Simulation summary

We ran harmonic transition-state theory on RPBE//rev-vdW-DF2 on the reaction TaCl2* → TaCl* + Cl* on Si-terminated TaSi2(10-12) and found that its log10 of the forward rate constant in s⁻¹ (200 °C) is 12.0, its log10 of the forward rate constant in s⁻¹ (300 °C) is 12.1, its log10 of the forward rate constant in s⁻¹ (400 °C) is 12.2 and its log10 of the backward rate constant in s⁻¹ (300 °C, per site at unit coverages) is 10.8.
We ran r²SCAN on an O atom (bonded to 1 In and 2 Zn; 2.26 Å from the defect) at an O vacancy (charge +2; the missing O was bonded to 1 In, 1 Ga and 2 Zn; nearest metals Zn at 2.1 Å, In at 2.2 Å, Zn at 2.3 Å, Ga at 2.6 Å and Ga at 3.6 Å) in amorphous InGaZnO4 quenched at 3 K/ps (remark: such values missed their lab check; a learned potential made the glass; includes a lasting rearrangement of the glass) and found that its quadrupole coupling C_Q of ¹⁷O is 4.90 MHz and its field-gradient asymmetry η is 0.23.
When a pair made of a silicon-site vacancy and a substitutional boron impurity at the germanium site in zinc-blende SiGe (atomically ordered alloy, net magnetization 1 μB/cell (q = 0), 2 μB/cell (q = -1)) is calculated with HISS (remark: the spin is unsure; the carrier changes its orbital on the way; such barriers missed their lab check, and real ones can be far lower), the Marcus capture barrier (electron capture at charge 0) is 0.67 eV and the Marcus capture barrier (hole capture at charge -1) is 0.30 eV.
We ran r²SCAN+rVV10//rev-vdW-DF2 on the elementary step CH3C(C)CH2* + * → CH3C(C)CH* + H* on Ru(10-15) (remark: the same calculation in rev-vdW-DF2 missed its lab check) and found that its activation barrier from the adsorbed reactant is 0.32 eV.
We ran r²SCAN+rVV10 on clean beta-phase Ga2O3(010) substrate after InCl3 adsorption (adsorbed without dissociation, 0.73/nm²) (remark: not checked against measurements; partly dissociated, with a bond stretched by over 18%; counts from the monomer, though the vapour can be largely dimers; the surface is metastable, as it has a lower form; a bond of the surface opens) and found that its adsorption energy (negative if bound) is -3.86 eV.
We ran r²SCAN on r²SCAN+rVV10 geometries on a surface Si atom (bonded to Cl and 2 Si, and to F of the adsorbate; 2.0 Å below the adsorbate-free surface's top heavy atom; one of 2 alike) beside reacted XeF2 (split into Xe (with no bond to the surface) and 2 × F (on Si)) on Si(100)-(2×1), with one Cl on each dimer atom (coverage 0.85 per nm²) (remark: other products may be lower) and found that its Bader charge of Si (ground state) is 1.43 e and its Bader charge of Si (with the core hole, counting its charge) is 0.61 e.
We ran scalar-relativistic r²SCAN on a two-atom system of uncharged Rb and Pd in free space (lowest state found, a positive value means Pd is the positive end of the dipole) and found that its dipole moment (1.3 Å apart) is -3.32 D, its dipole moment (1.4 Å apart) is -3.84 D, its dipole moment (1.5 Å apart) is -4.35 D, its dipole moment (1.6 Å apart) is -4.80 D, its dipole moment (1.8 Å apart) is -5.47 D and its dipole moment (2 Å apart) is -5.88 D.
When the reaction Al(N(CH3)2)(Cp)* → Al(Cp)* + N(CH3)2* on Al-terminated γ-TiAl(110) is calculated with r²SCAN+rVV10//rev-vdW-DF2 (remark: this method puts whole depositions too far uphill; the slab's lower magnetic state isn't used), the reaction energy (each species adsorbed separately) is 0.25 eV.
When rhombohedral LiNbO3 (R3c) (structure type LiNbO3, shear plane (0001), shear direction [2-1-10], other σij = 0) is calculated with GGA-PBEsol (remark: the same calculation in r2SCAN missed its lab check), the ideal shear strength (first peak of the true stress) is 6.94 GPa.
When S at the Σ7 (321)[-111] symmetric tilt grain boundary in bcc Mo (interstitial, 5.38 solute atoms per nm²) is calculated with r²SCAN, the shortest S-Mo distance is 2.35 Å, the shortest S-S distance is 2.73 Å, the Bader charge of the S solute is -1.06 e and the expansion normal to the boundary, relative to the clean one is 0.50 Å.
When an O atom (neighbours Zn at 2.02 Å (which has 5 O), Zn at 2.06 Å (5 O), In at 2.11 Å (4 O), In at 2.16 Å (6 O); 2.62 Å from the defect) at interstitial H (charge 0; as H on metal; nearest metals Zn at 1.9 Å, In at 2.0 Å, Ga at 2.6 Å, In at 2.9 Å and Zn at 3.0 Å) in amorphous mixed oxide of indium, gallium and zinc in the atomic proportions 3:1:2 is calculated with LAK on r²SCAN geometries (remark: a learned potential made the glass; the structure isn't a minimum in HSE06; this form is never the stable one in HSE06), the net s spin on the atom (in its PAW sphere) is 0.003 electrons and the net p spin on the atom (in its PAW sphere) is 0.114 electrons.
When interstitial Mg in 3C-SiC (F-43m) (charge +2, no free-carrier scattering, 1e20 defects/cm³) is calculated with PBEsol (partly with r²SCAN force constants) + T-matrix and Boltzmann transport (remark: the same calculation in r2SCAN missed its lab check on dopants that give free carriers; the defect's scattering is probably a little low; may not be converged in the phonon mesh), the lattice thermal conductivity at 300 K (free paths limited by boundaries to 20 nm) is 26.5 W/(m K), the lattice thermal conductivity at 300 K (free paths limited by boundaries to 100 nm) is 58.5 W/(m K) and the lattice thermal conductivity at 300 K (free paths limited by boundaries to 1000 nm) is 122 W/(m K).